DFT results

Al (Fm-3m, No. 225), atomic hydrogen adsorbed on the (111) surface, unreconstructed, with the B step (close-packed, with a triangular microfacet), on the vicinal (332) surface with terraces 13.1 Å wide, one H per 8.5 Å of step, with H at the step, bonded to 1 Al of the step's edge by RPBE on rescaled PBEsol geometries (remark: not checked against measurements) -> energy relative to its best terrace site -0.30 eV
Ru (P6_3/mmc, No. 194), atomic phosphorus adsorbed on the (0001) surface, unreconstructed, with the A step (close-packed, with a square microfacet), on the vicinal (01-19) surface with terraces 10.5 Å wide on average, between A and B steps in turn, one P per 8.1 Å of step, with P at the step, bonded to 2 Ru of the step's foot, 2 Ru of the step's edge and 1 Ru of the terrace by PBEsol (remark: not checked against measurements) -> energy relative to its best terrace site -0.85 eV